Calculated properties

formula; symmetry; method; mean density of states in a window of roughly ±0.4 eV centred on E_F [states/eV per atom]; spin polarisation of the electronic states near the Fermi level [%]; largest on-site spin moment [μB]
Mo4AlS8; F-43m; BLYP; 0.533; -4.80; 0.070